{"compound": "monoclinic PtAg2Cu3", "space_group": "No. 10", "method": "r2SCAN meta-GGA", "average of the 12 shortest interatomic distances from the Pt site [angstrom]": 2.730}
{"compound": "Ca2LaTaO6", "space_group": "R-3", "method": "r2SCAN meta-GGA", "lowest q = 0 optical phonon frequency ν_opt (minus sign if imaginary) [cm-1]": 117.8, "κl,avg (300 K) [W m-1 K-1]": 3.533, "κ_lat ⊥ c at 300 K [W m-1 K-1]": 3.548, "c-axis component of the lattice thermal conductivity tensor at 300 K [W m-1 K-1]": 3.503, "average lattice thermal conductivity of the isotopically pure crystal at 300 K [W m-1 K-1]": 3.535}
{"compound": "ZnRh2NiC", "space_group": "P4/mmm", "method": "MACE-MPA-0 (machine-learned potential)", "polycrystalline shear modulus in the Voigt-Reuss-Hill approximation [GPa]": 75.72, "polycrystalline Young's modulus (Hill) [GPa]": 201.3, "elastic tensor component C11 [GPa]": 348.0, "elastic tensor component C12 [GPa]": 141.0, "elastic tensor component C13 [GPa]": 118.5, "elastic tensor component C33 [GPa]": 318.7}
{"compound": "monoclinic Si3C", "space_group": "No. 12", "system": "+1.5% biaxial strain in the (001) plane", "method": "HSE06 hybrid DFT", "computed band-gap energy [eV]": 0.0}
{"compound": "orthorhombic TiMoPtAl3", "space_group": "No. 38", "method": "HSE06 hybrid DFT", "electronic DOS in a window of about ±0.2 eV centered on the Fermi energy [states/eV per atom]": 0.197, "polycrystalline shear modulus in the Voigt-Reuss-Hill approximation [GPa]": 85.31, "polycrystalline Young's modulus (Hill) [GPa]": 219.2, "Poisson's ratio (Voigt–Reuss–Hill average)": 0.285, "polycrystalline longitudinal elastic wave velocity vl [km s⁻¹]": 6.041, "S-wave velocity of the polycrystalline material [km s⁻¹]": 3.313}
{"compound": "K2SnGeTe4", "space_group": "Fmm2", "method": "HSE06 hybrid DFT", "remark": "without LO-TO splitting", "top zone-centre optical mode [cm-1]": 235}
{"compound": "hexagonal MgSc2N", "space_group": "No. 194", "method": "DFT-LDA", "electronic DOS in a window of about ±0.2 eV centered on the Fermi energy [states/eV per atom]": 1.006}
{"compound": "orthorhombic TaNi2", "space_group": "No. 65", "method": "r2SCAN meta-GGA", "volumetric mass density [g/cm3]": 12.87, "nearest-neighbor distance averaged over all atoms [angstrom]": 2.576, "cell length a [angstrom]": 3.657, "b-axis lattice constant [angstrom]": 11.43, "unit cell dimension c [angstrom]": 3.685, "average of the 12 shortest interatomic distances from the Ni site [angstrom]": 2.622}
{"compound": "trigonal CsGaAsH", "space_group": "No. 156", "system": "on the lattice of CsGaPH", "method": "HSE06 hybrid DFT", "computed smallest direct gap [eV]": 2.083}
{"compound": "Ge4S2SeTe", "space_group": "Cm", "system": "at 1 GPa", "method": "DFT (PBEsol)", "lowest q = 0 optical phonon frequency ν_opt (minus sign if imaginary) [cm-1]": 58.39}
{"compound": "hexagonal Ti3Pb", "space_group": "No. 194", "method": "GAM", "formation energy from the elements [eV/atom]": 0.0}
{"compound": "orthorhombic Ag2Se", "space_group": "No. 63", "method": "DFT-LDA", "remark": "doubtful: it includes the strain energy of another functional's geometry", "total energy with respect to the P212121 structure [meV atom⁻¹]": 34.01}
{"compound": "rhombohedral GeSi5C6", "space_group": "No. 146", "method": "DD-r2SCANH", "computed smallest direct gap [eV]": 3.904}
{"compound": "tetragonal Pd2PtAl", "space_group": "No. 123", "method": "DFT-LDA", "electronic DOS in a window of about ±0.2 eV centered on the Fermi energy [states/eV per atom]": 0.466, "average vF [10⁵ m/s]": 6.762}
{"compound": "rhombohedral HfS2", "space_group": "No. 166", "system": "at 0.5 GPa", "method": "rev-vdW-DF2", "lowest q = 0 optical phonon frequency ν_opt (minus sign if imaginary) [cm-1]": 143.2}
{"compound": "CdAsO2Cl", "space_group": "P21/m", "method": "PBEsol+D3(BJ)", "remark": "doubtful: it includes the strain energy of another functional's geometry", "formation energy from the elements [eV/atom]": -1.2}